Simulation summary

Task: estimate the RPBE result for F7HMg2Zn2 (#8) (remark: doubtful: it includes the strain energy of another functional's geometry).
Answer: energy of mixing from MgZnF4 and MgZnH4 in the P-421m structure -21.21 meV/atom

Task: estimate the RPBE result for FH3MgZn (#8) (remark: doubtful: it includes the strain energy of another functional's geometry).
Answer: energy of mixing from MgZnF4 and MgZnH4 in the P-421m structure 21.52 meV/atom